Calculations on C3H8AgN5O2 in P2_1 with r2SCAN+SOC yield a SOC-induced valence-band spin splitting of 0.00 meV and a spin-orbit-induced spin splitting in the conduction band of 1 meV. With r2SCAN+SOC, we obtain for CsKGeSe2S in C2/m a SOC-induced valence-band spin splitting of 0.00 meV, a spin-splitting parameter α of the valence band of 0.00 eV Å, a spin-orbit-induced spin splitting in the conduction band of 0.00 meV and a spin-splitting strength α in the conduction band of 0.00 eV Å. With r2SCAN+SOC, we obtain for ZnTiF6 in R-3 a SOC-induced valence-band spin splitting of 0.00 meV, a spin-splitting parameter α of the valence band of 0.00 eV Å, a spin-orbit-induced spin splitting in the conduction band of 0.00 meV and a spin-splitting strength α in the conduction band of 0.00 eV Å. Calculations on Tl3La2AcS6 in C2/m with r2SCAN+SOC yield a SOC-induced valence-band spin splitting of 0.00 meV, a spin-splitting parameter α of the valence band of 0.00 eV Å, a spin-orbit-induced spin splitting in the conduction band of 0.00 meV and a spin-splitting strength α in the conduction band of 0.00 eV Å. With r2SCAN+SOC, we obtain for Ba3ScP3 in Pnma a SOC-induced valence-band spin splitting of 0.00 meV, a spin-splitting parameter α of the valence band of 0.00 eV Å, a spin-orbit-induced spin splitting in the conduction band of 0.00 meV and a spin-splitting strength α in the conduction band of 0.00 eV Å. Calculations on hexagonal Rb2GeF6 in P6_3mc with r2SCAN+SOC yield a SOC-induced valence-band spin splitting of 0.00 meV and a spin-orbit-induced spin splitting in the conduction band of 0.00 meV. Calculations on gamma-BaP2O6 with r2SCAN+SOC yield a SOC-induced valence-band spin splitting of 0.00 meV, a spin-splitting parameter α of the valence band of 0.00 eV Å, a spin-orbit-induced spin splitting in the conduction band of 0.00 meV and a spin-splitting strength α in the conduction band of 0.00 eV Å. With r2SCAN+SOC, we obtain for ZnInGaTe2Se2 in C2 a SOC-induced valence-band spin splitting of 0.00 meV, a spin-splitting parameter α of the valence band of 0.14 eV Å, a spin-orbit-induced spin splitting in the conduction band of 7 meV and a spin-splitting strength α in the conduction band of 0.28 eV Å.